{"compound": "Y2CS", "space_group": "R3m", "method": "PBEsol on HSE06 bands + spin-orbit coupling", "one-third of the trace of the electron mobility tensor at 300 K [cm²/Vs]": 324.6, "ab-plane electron mobility μe at T = 300 K [cm²/Vs]": 384.0, "electron mobility (∥ c, 300 K) [cm²/Vs]": 205.7, "directionally averaged electron mobility in the plane of the applied strain at T = 300 K [cm²/Vs]": 294.9, "out-of-plane component of the electron mobility μn under in-plane strain (300 K) [cm²/Vs]": 384.0}